Computed values

compound & symmetry & case & method & HSE06 mean hole effective mass m$_{h}$* [m_0] \\
\hline
hemusite (Cu$_{6}$SnMoS$_{8}$) & - & - & HSE06 with spin-orbit coupling where it matters, averaged at 300 K, over all directions & 1.17 \\
KIn$_{5}$S$_{8}$ & Cm & - & HSE06 with spin-orbit coupling where it matters, averaged at 300 K, over all directions & 1.04 \\
ZnIn$_{4}$P$_{4}$S & R3m & carriers: holes & HSE06 with spin-orbit coupling where it matters, averaged at 300 K, over all directions & 0.68 \\
Zn$_{2}$TiON$_{2}$ & P2$_{1}$ & carriers: holes & HSE06 with spin-orbit coupling where it matters, averaged at 300 K, over all directions & 1.87 \\